Q: What does r²SCAN give for NaMg7V2O9F [P4/mmm]?
A: The volume is 9.7 Å³/atom.